{"compound": "MgHfBi (100) surface", "space_group": "P4/nmm", "system": "d_slab = 10.8 Å", "method": "r²SCAN", "density of states N(E) averaged over approximately E_F ± 0.2 eV [states/eV per atom]": 0.431}